formula, space group, case, functional, average distance from each atom to its closest neighbor [Å], minimum first-shell coordination distance d_min of O [Å], maximum distance from O to its first-shell neighbors [Å]
Mg2SO, "Cmmm, No. 65", shear strain of +3.6% between the [010] and [100] directions, r²SCAN, 2.094, 1.988, 2.036